- Ta(110) whose terrace holds 0.8 F atoms per nm², etch step *TaF4 + *F → TaF5(g) (the Ta is an adatom, and takes F from the terrace), 1.23 nm² slab cell: r²SCAN+rVV10 (remark: other bonds change too) atomic charge of the reacting F atom at the transition state from Bader analysis -0.78 e
- fluorinated α-phase Al2O3(0001) with 15.3 F per square nanometre, ligand transfer F* + SiFCl3 → Cl* + SiF2Cl2, which hands Cl to a top Al atom (originally bonded to 3 O and 3 F), 1.37 nm² slab cell: r²SCAN+rVV10 atomic charge of the reacting F atom at the transition state from Bader analysis -0.91 e, atomic charge of the reacting Si atom at the transition state from Bader analysis 3.13 e, atomic charge of the reacting Cl atom at the transition state from Bader analysis -0.74 e
- fluorinated bixbyite In2O3(111), F areal density 3.4 × 10¹⁴ cm⁻², ligand transfer F* + AlCl(CH3)2 → Cl* + AlF(CH3)2, which hands Cl to a top In atom (originally bonded to 3 O and 3 F), 1.78 nm² slab cell: r²SCAN+rVV10 (remark: the saddle may be that of another motion) atomic charge of the reacting F atom at the transition state from Bader analysis -0.88 e, atomic charge of the reacting Al atom at the transition state from Bader analysis 2.41 e, atomic charge of the reacting Cl atom at the transition state from Bader analysis -0.66 e